Calculated properties

At the optB88-vdW//rev-vdW-DF2 level, the elementary step HCl* → Cl* + H* on N/Rh(111) (N precoverage 6.0 nm⁻²) (lateral cell area: 1.01 nm²) (remark: the same calculation in rev-vdW-DF2 missed its lab check on clean surfaces' barriers; the layer has a lower arrangement that the search missed; the layer rearranges into a lower form than its reference; any barrier to entering the layer is left out) shows an apparent activation energy relative to the gas-phase reactant of -0.46 eV.
According to RPBE//rev-vdW-DF2, the reaction Ru(EtCp)(dmpd)* → Ru(dmpd)* + (EtCp)* on Ru(0001) precovered with 0.6 (EtCp) per nm² (1.59 nm² cell, dmpd: 2,4-dimethylpentadienyl) (remark: any barrier to entering the layer is left out; DFT didn't follow the whole path; the saddle is mainly another motion than the bond's breaking) has an apparent activation energy relative to the gas-phase reactant of 2.27 eV.
According to rev-vdW-DF2, the reaction NH3* → NH2* + H* on Mo(110) precovered with 5.3 Cl per nm² (1.12 nm² cell) (remark: this method missed its lab check on clean surfaces' barriers; the layer rearranges into a higher form than its reference, and a lower one may exist; any barrier to entering the layer is left out) has an apparent activation energy relative to the gas-phase reactant of 0.04 eV.
According to rev-vdW-DF2, H₂O* dissociation into OH* and H* on the Si-terminated (112) surface of tetragonal MoSi₂ with 14.5 preadsorbed O atoms per nm² (lateral cell area: 1.24 nm²) (remark: this method missed its lab check on clean surfaces' barriers; the layer has a lower arrangement that the search missed; the barrier may be too high, as the path starts above the reactants' lowest state; the surface itself rearranges; the layer rearranges into a higher form than its reference, and a lower one may exist; may include a further rebuilding of the surface; any barrier to entering the layer is left out) has an apparent activation energy relative to the gas-phase reactant of 0.26 eV.
At the rev-vdW-DF2 level, the reaction AlH3(N(CH3)3)* → AlH2(N(CH3)3)* + H* on Al-terminated θ-CuAl2(001) precovered with 21.9 Cu per nm² (1.46 nm² cell) (remark: this method missed its lab check on clean surfaces' barriers; the layer has a lower arrangement that the search missed; the barrier may be far too high, as the path may not begin at the reactant's lowest pose; the surface itself rearranges; counts from the reactant's rearranged layer; the top may be too high, as its layer is in a higher form than the reactant's; the layer is metastable) shows an apparent activation energy relative to the gas-phase reactant of -2.08 eV and a change in apparent activation energy relative to the clean surface, both measured from the gas phase of -0.98 eV.